First-principles data

At the r2SCAN+U+rVV10 level, Fr₂I₆Mn [Fm-3m, no. 225] shows a plasma frequency of 1.42 eV, an rms band velocity at the Fermi level of 2.42 ×10⁵ m/s, a bulk resistivity × electron mean free path of 64.9 ×10⁻¹⁶ Ω m² and a degree of transport spin polarisation of 92 %.
According to DFT-r2SCAN, Ag₉Al₂Sn [P4/mmm, no. 123] has an unscreened Drude ħω_p of 7.40 eV, a smallest eigenvalue of the unscreened plasma frequency tensor of 6.90 eV, a LSPR quality factor −ε′/ε″ (λ = 633 nm) of 2.3, a solar absorptance at zero transmittance of 19 %, a visible transmittance T_vis at a film thickness of 10 nm of 39 % and a hyperbolic bandwidth of 0.00 eV.